Simulation summary

formula, space group, method, result
Sc3GaS6, Cmc21, r²SCAN, calculated min. direct gap 1.86 eV
HfCuAl, No. 187, r²SCAN, volume 16.3 Å³ per atom
Ta₃W₂Mo, No. 65, r²SCAN, lightness in the CIE L*a*b* color space 75; CIE 1976 a* coordinate 4; CIE b* 0.00; colour coordinate C* (CIELAB) 4
Pd2Al13, P-1, r²SCAN, σ_abs/V for a small spherical nanoparticle in water at λ = 400–700 nm 6.6 μm²/μm³; σ_abs/V for a small spherical nanoparticle in water at λ = 700–1350 nm 1.6 μm²/μm³
NbGa, No. 141, r²SCAN, volume 16.5 Å³ per atom
Y₄ZrN₅, No. 87, r²SCAN, interband contribution to ε2 at 0.5 eV 12; interband contribution to ε2 at 0.75 eV 2.6; interband contribution to ε2 at 1 eV 1.2; interband contribution to ε2 at 1.25 eV 0.75; interband contribution to ε2 at 1.5 eV 0.44; interband contribution to ε2 at 2 eV 0.16
Rb₃GdF₆, No. 5, r²SCAN, average net Bader charge per Rb atom 0.91 e; average net Bader charge per Gd atom 2.30 e; average net Bader charge per F atom -0.84 e
C₆H₁₄Cl₄N₂Pd, No. 2, r²SCAN+rVV10, average net Bader charge per N atom -1.07 e; average net Bader charge per H atom 0.16 e; average net Bader charge per Pd atom 0.64 e; average net Bader charge per C atom 0.25 e; average net Bader charge per Cl atom -0.56 e
Ba₃TlBr, No. 11, r²SCAN+rVV10, density of states at the Fermi level 0.50 per eV per atom
Ac₄Co₃FeO₁₂, No. 2, r²SCAN+U, energy above hull (E_hull) 6 meV atom⁻¹; crystal density 9.15 g/cm3; spin-orbit-corrected formation energy per atom -2.615 eV/atom
Sc₂MgAu₄Al, No. 166, r²SCAN, interband contribution to ε2 at 0.5 eV 124; interband contribution to ε2 at 0.75 eV 59; interband contribution to ε2 at 1 eV 33; interband contribution to ε2 at 1.25 eV 20; interband contribution to ε2 at 1.5 eV 13; interband contribution to ε2 at 2 eV 7.7
EuCrO4(OH), P21/c, r²SCAN shifted to the HSE06 gap, direct absorption onset at α = 1 μm⁻¹ 3.17 eV; calculated energy difference ΔE (absorption onset minus band gap) 0.00 eV; direct absorption onset at α = 10 μm⁻¹ 3.25 eV; optical absorption coefficient for vertical transitions at a wavelength of 589 nm 0.00 per μm; photovoltaic efficiency limit of a 0.5 μm film from direct optical transitions 3.0 %